Simulation summary

We ran GGA-PBE on monoclinic Pt$_{4}$GeSi$_{3}$ (Pm, No. 6) and found that its D(E) averaged from about 0.2 eV below to about 0.2 eV above E$_{F}$ is 0.229 states/eV per atom.
When hexagonal PbSnSb$_{2}$ (P$\bar{6}$m2, No. 187) is calculated with DFT-LDA, the D(E) averaged from about 0.2 eV below to about 0.2 eV above E$_{F}$ is 0.259 states/eV per atom and the average Fermi velocity is 6.779 10⁵ m/s.
When rhombohedral HfZr$_{4}$CN$_{4}$ (R3m, No. 160) (-3% biaxial strain in the (0001) plane) is calculated with GGA-PBE, the D(E) averaged from about 0.2 eV below to about 0.2 eV above E$_{F}$ is 0.297 states/eV per atom, the strain energy is 33.44 meV/atom and the mean in-plane stress σ$_{∥}$ (positive = tensile) is -15.16 GPa.
When the strontium hafnium ruthenium oxide Sr2HfRuO6 (P4/mmm) (+1.5% isotropic strain within the (110) plane) is calculated with GGA-PBE, the D(E) averaged from about 0.2 eV below to about 0.2 eV above E$_{F}$ is 0.232 states/eV per atom, the spin polarisation of the electronic states near the Fermi level is -78.72 %, the maximum spin magnetic moment on a single atom is 1.399 μ_B, the strain energy is 6.655 meV/atom and the mean in-plane stress σ$_{∥}$ (positive = tensile) is 5.300 GPa.
We ran DFT-LDA on Zr2MoN3 (P-3m1) (-1.6% uniaxial strain along [0001]) and found that its D(E) averaged from about 0.2 eV below to about 0.2 eV above E$_{F}$ is 0.511 states/eV per atom.
We ran DFT-LDA on rock-salt yttrium arsenide and found that its D(E) averaged from about 0.2 eV below to about 0.2 eV above E$_{F}$ is 0.118 states/eV per atom.
We ran r2SCAN meta-GGA on Pt3Al (Pm-3m) (+1.6% biaxial strain in the (001) plane) and found that its D(E) averaged from about 0.2 eV below to about 0.2 eV above E$_{F}$ is 0.666 states/eV per atom, its average Fermi velocity is 3.913 10⁵ m/s and its mean in-plane stress σ$_{∥}$ (positive = tensile) is 4.792 GPa.
We ran WC on orthorhombic Lu$_{2}$ScNb (Pmm2, No. 25) (on the lattice of Y2ScNb) and found that its D(E) averaged from about 0.2 eV below to about 0.2 eV above E$_{F}$ is 1.161 states/eV per atom and its average Fermi velocity is 2.241 10⁵ m/s.
When a nanosheet of NbSnS$_{4}$ is calculated with r2SCAN meta-GGA, the D(E) averaged from about 0.2 eV below to about 0.2 eV above E$_{F}$ is 0.460 states/eV per atom.
When hexagonal NbSiC$_{2}$ (P6$_{3}$mc, No. 186) is calculated with GGA-PBEsol, the D(E) averaged from about 0.2 eV below to about 0.2 eV above E$_{F}$ is 0.417 states/eV per atom.
When monoclinic Nb$_{5}$C$_{2}$N$_{3}$ (C2/m, No. 12) is calculated with LAK, the D(E) averaged from about 0.2 eV below to about 0.2 eV above E$_{F}$ is 0.408 states/eV per atom.
We ran LAK on rhombohedral CrNbN$_{2}$ (R$\bar{3}$m, No. 166) and found that its D(E) averaged from about 0.2 eV below to about 0.2 eV above E$_{F}$ is 0.455 states/eV per atom, its average Fermi velocity is 4.511 10⁵ m/s, its spin polarisation of the electronic states near the Fermi level is 32.32 % and its maximum spin magnetic moment on a single atom is 2.515 μ_B.
When rhombohedral PdIr (R$\bar{3}$m, No. 166) (+2.4% biaxial strain in the (0001) plane, other dimensions held) is calculated with GGA-PBEsol, the D(E) averaged from about 0.2 eV below to about 0.2 eV above E$_{F}$ is 1.267 states/eV per atom, the average Fermi velocity is 3.925 10⁵ m/s, the strain energy is 32.68 meV/atom and the mean in-plane stress σ$_{∥}$ (positive = tensile) is 14.25 GPa.
We ran GGA-PBEsol on rhombohedral Zr$_{2}$MoRh$_{3}$ (R$\bar{3}$m, No. 166) (+3% biaxial strain in the (0001) plane, other dimensions held) and found that its D(E) averaged from about 0.2 eV below to about 0.2 eV above E$_{F}$ is 1.007 states/eV per atom.
When orthorhombic W$_{3}$Re (Immm, No. 71) (+0.8% uniaxial strain along [010]) is calculated with r2SCAN meta-GGA, the D(E) averaged from about 0.2 eV below to about 0.2 eV above E$_{F}$ is 0.586 states/eV per atom, the average Fermi velocity is 6.460 10⁵ m/s, the strain energy is 1.331 meV/atom and the uniaxial stress (+ tensile, − compressive) is 3.422 GPa.
When tetragonal Ti$_{2}$CoCu (P4/mmm, No. 123) is calculated with BLYP, the D(E) averaged from about 0.2 eV below to about 0.2 eV above E$_{F}$ is 1.294 states/eV per atom and the spin polarisation of the electronic states near the Fermi level is -1.23 %.
We ran DFT-LDA on hexagonal Co$_{2}$Si (dicobalt silicide) (P6$_{3}$/mmc, No. 194) (on the lattice of Pd2Si) and found that its D(E) averaged from about 0.2 eV below to about 0.2 eV above E$_{F}$ is 1.826 states/eV per atom, its spin polarisation of the electronic states near the Fermi level is -60.01 % and its maximum spin magnetic moment on a single atom is 1.267 μ_B.
When Ti2TaAl3 (Pmmm) (+2% biaxial strain in the (100) plane) is calculated with revTPSS, the D(E) averaged from about 0.2 eV below to about 0.2 eV above E$_{F}$ is 0.652 states/eV per atom.
We ran GGA-PBEsol on hexagonal Co2Ge (P63/mmc) (at 20 GPa) and found that its D(E) averaged from about 0.2 eV below to about 0.2 eV above E$_{F}$ is 0.948 states/eV per atom.
When orthorhombic ZrTaC$_{2}$ (Pmm2, No. 25) (-1% biaxial strain in the (010) plane) is calculated with GGA-PBE, the D(E) averaged from about 0.2 eV below to about 0.2 eV above E$_{F}$ is 0.649 states/eV per atom, the average Fermi velocity is 3.238 10⁵ m/s, the strain energy is 4.452 meV/atom and the mean in-plane stress σ$_{∥}$ (positive = tensile) is -5.673 GPa.
When cubic VPtSi (F$\bar{4}$3m, No. 216) is calculated with WC, the D(E) averaged from about 0.2 eV below to about 0.2 eV above E$_{F}$ is 0.821 states/eV per atom, the average Fermi velocity is 1.662 10⁵ m/s, the spin polarisation of the electronic states near the Fermi level is 95.45 % and the maximum spin magnetic moment on a single atom is 0.958 μ_B.
We ran WC on RuO2 (P42/mnm) and found that its D(E) averaged from about 0.2 eV below to about 0.2 eV above E$_{F}$ is 0.555 states/eV per atom.
We ran r2SCAN meta-GGA on monoclinic ZrWMo$_{2}$N$_{4}$ (P2/m, No. 10) (+1.5% uniaxial strain along [010]) and found that its D(E) averaged from about 0.2 eV below to about 0.2 eV above E$_{F}$ is 0.450 states/eV per atom, its strain energy is 2.867 meV/atom and its uniaxial stress (+ tensile, − compressive) is 5.679 GPa.
When the W-Mo-Cu-Al compound WMoCu3Al3 (Pmm2) (uniaxial strain ∥ [100]: +1.6%, transverse dimensions constant) is calculated with GGA-PBE, the D(E) averaged from about 0.2 eV below to about 0.2 eV above E$_{F}$ is 0.524 states/eV per atom, the strain energy is 2.199 meV/atom and the uniaxial stress (+ tensile, − compressive) is 3.248 GPa.